First-principles data

HSE06 on r2SCAN+rVV10 geometries gives layered hexagonal AlN co-doped with 8.33 cat% In and 8.33 cat% Gd, held flat (zero stress, one Al40In4Gd4N48 special quasirandom structure (SQS)) (remark: not checked against measurements) a ΔE vs. wurtzite (B4) of 276.7 meV per formula unit.
r²SCAN gives Be diffusing interstitially in alpha-quartz germanium dioxide (path: the lowest for long-range travel along one line, charge +2) (remark: not checked against measurements) a migration energy barrier of 0.49 eV, a migration volume (positive if pressure raises the barrier) of 1.6 Å3, a strain derivative of the migration barrier for biaxial strain in the (001) plane (tensile positive) of -9 meV/%, a minimum strain derivative of the migration barrier over orientations, uniaxial stress along [100] (tensile strain positive) of -10 meV/% and an upper limit over orientations of the slope of hopping barrier versus tensile strain, uniaxial loading along [100] of 6 meV/%.